compound  case  method  remark  Arrhenius activation energy for reaction from the adsorbed state (400 °C) [eV]  base-10 logarithm of the unimolecular rate constant from the adsorbed state in s⁻¹ at 400 °C  log10(k_rev/s⁻¹) at 400 °C  log10 γ (γ = reaction probability per collision) at 400 °C
amorphous SiO2 with 4.1 OH per nm²  reaction O-H* + MoCl5 → O-MoCl4* + HCl at a full inhibitor layer of acetic acid (bound by AcOH + OH* → C2H3O2* + H2O; 3.4 per nm²), less one molecule per cell,, 1.45 nm² cell, gas at 10 Pa  transition-state theory on HSE06-D3(BJ)//r²SCAN+rVV10  not checked against measurements; one patch of a glass that a learned potential made; the slab has a lower form; with estimated vibrations  1.24  3.9  5.7  -5.6